Calculations on Ga at the Σ3 (112)[1-10] symmetric tilt grain boundary in fcc Cu (one solute atom per 0.63 nm²) with r²SCAN (remark: not checked against measurements) yield an energy change on moving the solute from a substitutional site in bulk Cu to the free-surface site where cleavage leaves it of -0.46 eV.